Calculated properties

Formula & Space group & Theory & Calculated band gap [eV] \\
\hline
CdZnS2 & R3m & PBEsol+U & 1.32 \\